DFT results

Within PET-MAD-S 1.6 (machine-learned potential), PbCd4S3Se2 [Imm2] is found to have a volume of 28.5 Å³/atom.